DFT results

MACE-MPA-0 (machine-learned potential) run on Ir2PtCuAl4 (C222, orthorhombic) finished: bulk modulus = 191 GPa
PBEsol run on Pb6CdSe7 (I4/mmm, tetragonal) finished: bulk modulus = 53 GPa
MACE-MPA-0 (machine-learned potential) run on In6P3SbAs2 (Cm, monoclinic) finished: bulk modulus = 55 GPa
MACE-MPA-0+D3(BJ) (machine-learned potential) run on CaPbCdO2I2 (Cm, monoclinic) finished: bulk modulus = 34 GPa
PBEsol run on TaAlSi (Fdd2, orthorhombic) finished: bulk modulus = 169 GPa
HSE06 run on BaSrMgMoO6 (F-43m, cubic) finished: bulk modulus = 137 GPa
PET-MAD-S 1.6 (machine-learned potential) run on WPd2 (Immm, orthorhombic) finished: bulk modulus = 229 GPa
PBEsol run on TiNbVW (F-43m, cubic) finished: bulk modulus = 196 GPa
r2SCAN run on TiCo3Al2 (P4/mmm, tetragonal) (remark: doubtful) finished: bulk modulus = 178 GPa
PET-MAD-S 1.6 (machine-learned potential) run on Sr4Li3AgAs4 (Imm2, orthorhombic) finished: bulk modulus = 45 GPa
HSE06 run on WRu5 (P-62m, hexagonal) finished: bulk modulus = 357 GPa
PBEsol run on K2GaO2F (P-3m1, trigonal) finished: bulk modulus = 88 GPa
SevenNet-0 (machine-learned potential) run on CuGeF6 (P-1, triclinic) finished: bulk modulus = 26 GPa
HSE06 run on CaLaPdAg (F-43m, cubic) finished: bulk modulus = 54 GPa
SevenNet-0 (machine-learned potential) run on TiMo2SiC4 (P3m1, trigonal) (remark: doubtful: it relaxed to a cell whose proportions differ from the given one's by over 8%) finished: bulk modulus = 216 GPa
PBEsol run on AlCo3Pt2 (P2/m, monoclinic) finished: bulk modulus = 215 GPa
PET-OMat-S (machine-learned potential) run on Ta3NbC2N2 (Pmm2) finished: bulk modulus = 304 GPa
PET-OMat-S (machine-learned potential) run on YZrB4 (P6/mmm, hexagonal) finished: bulk modulus = 189 GPa
HSEsol run on MgCdZnSe3 (R3m, rhombohedral) finished: bulk modulus = 57 GPa
PBEsol run on K2CdF6 (Fm-3m, cubic) finished: bulk modulus = 19 GPa
PET-OMat-S (machine-learned potential) run on BeCdGe2As4 (I-42m, tetragonal) finished: bulk modulus = 59 GPa
MACE-MPA-0 (machine-learned potential) run on Hf2AlO (P63/mmc, hexagonal) finished: bulk modulus = 148 GPa
rVV10 run on Hf2ZrSnSe6S2 (C2, monoclinic) finished: bulk modulus = 35 GPa
PET-MAD-S 1.6 (machine-learned potential) run on ordered TaW0.5Mo1.5 (Amm2, orthorhombic) finished: bulk modulus = 186 GPa